With transition-state theory on rev-vdW-DF2//r2SCAN+rVV10, we obtain for the reaction O-H* + Ir(MeCp)(chd) → O-Ir(chd)* + MeCpH (Ir(MeCp)(chd) = (1,3-cyclohexadiene)(methylcyclopentadienyl)iridium) on a-SiO2 (4.1 OH/nm²) (supercell area 1.45 nm², p_gas = 10 Pa) (remark: not checked against measurements; one patch of a glass that a learned potential made; the slab has a lower form) an E_a for desorption of the gaseous product (Arrhenius, 250 °C) of 1.29 eV and a log10 of the desorption rate constant of the gaseous product in s⁻¹ at 250 °C of 6.3.

With r2SCAN+rVV10, we obtain for tetrakis(dimethylamido)hafnium adsorbed on a full inhibitor layer of butanoic acid (bound by nPrCOOH + OH* → C4H7O2* + H2O; 5.0 per nm²), less one molecule per cell, on a-HfO2 (6.7 OH/nm²) (1.19 nm² supercell) (remark: one patch of a glass that a learned potential made) a shortest H···H distance between the molecule and an inhibitor of 2.11 angstrom, a height of the precursor Hf atom above the topmost heavy atom of the undisturbed layer of 1.0 angstrom and a total Bader charge of the adsorbed molecule of 0.01 e.

Calculations on tetrakis(dimethylamido)hafnium adsorbed on a full inhibitor layer of ethanol (bound by EtOH + OH* → C2H5O* + H2O; 5.7 per nm²) on wz-CoO(0001) with 5.7 bridging OH nm⁻², as a model of the native oxide on cobalt (supercell area 1.40 nm², p_gas = 10 Pa) with transition-state theory on r2SCAN+rVV10 (remark: not checked against measurements; with estimated vibrations) yield a common logarithm of the fraction of sites occupied by the intact molecule at equilibrium at 250 °C, disregarding reactions of -9.7.

Calculations on the reaction HfCp(NMe2)3 → Hf(C5H5)(NMe2)2* + NMe2* (HfCp(NMe2)3 = (cyclopentadienyl)tris(dimethylamido)hafnium) at a full inhibitor layer of butyltrihydroxysilane (bound by Si(nBu)(OH)3 → SiC4H11O3* + ½ H2; 5.4 per nm²) on bare W(110) (1.48 nm² cell, gas at 10 Pa) with transition-state theory on optB88-vdW//r2SCAN+rVV10 (remark: not checked against measurements; a surface atom is drawn up, over an unknown barrier; from a constrained structure, not a true saddle; the final products' energy is unknown; with estimated vibrations) yield a common logarithm of the net per-site reaction rate in s⁻¹ at 150 °C, competition from other reactions ignored of -122.2, a common logarithm of the net per-site reaction rate in s⁻¹ at 250 °C, competition from other reactions ignored of -100.2 and a common logarithm of the net per-site reaction rate in s⁻¹ at 350 °C, competition from other reactions ignored of -85.3.